Computed values

* Ge3 O8 Ti1 [P-4m2]: G0W0+BSE binding energy E_bind of the lowest momentum-direct exciton 1.677 eV, energy of the first bright exciton 5.641 eV, real part of the complex refractive index at 589 nm with excitonic effects 1.580
* Ge1 O4 Si1 [C2221]: HSE06+BSE binding energy E_bind of the lowest momentum-direct exciton 1.354 eV, real part of the complex refractive index at 589 nm with excitonic effects 1.661
* rubidium iodide [P63/mmc]: HSE06+BSE binding energy E_bind of the lowest momentum-direct exciton 0.661 eV, energy of the first bright exciton 4.194 eV, real part of the complex refractive index at 589 nm with excitonic effects 1.881 [experiment: RbI (Fm-3m): refractive index = 1.647 (single crystal, at 589 nm, 298 K); RbI (phase not stated): exciton binding energy = 0.58 eV (10 K)]
* Cl4 F2 Lu1 Y1 [C2]: HSE06+BSE (remark: doubtful) binding energy E_bind of the lowest momentum-direct exciton 0.871 eV, energy of the first bright exciton 5.565 eV, real part of the complex refractive index at 589 nm with excitonic effects 1.981
* F6 Li1 Rb2 Y1 [Fm-3m]: HSE06+BSE binding energy E_bind of the lowest momentum-direct exciton 1.855 eV, energy of the first bright exciton 7.620 eV, real part of the complex refractive index at 589 nm with excitonic effects 1.562
* beta-beryllium monoxide: HSE06+BSE binding energy E_bind of the lowest momentum-direct exciton 0.753 eV, energy of the first bright exciton 8.495 eV, real part of the complex refractive index at 589 nm with excitonic effects 1.742 [experiment: BeO (hexagonal, P63mc): refractive index = 1.719 (293 K); BeO (wurtzite, P63mc): exciton binding energy = 175 meV]
* silicon(IV) bromide [I-42m]: G0W0+BSE binding energy E_bind of the lowest momentum-direct exciton 2.151 eV, energy of the first bright exciton 5.887 eV, real part of the complex refractive index at 589 nm with excitonic effects 1.731
* tetragonal zircon bismuth orthovanadate [I41/amd]: HSE06+BSE binding energy E_bind of the lowest momentum-direct exciton 0.463 eV, energy of the first bright exciton 3.268 eV, real part of the complex refractive index at 589 nm with excitonic effects 2.469 [experiment: BiVO4 (phase not stated): refractive index = 2.45 (single crystal, at 670 nm, mean refractive index)]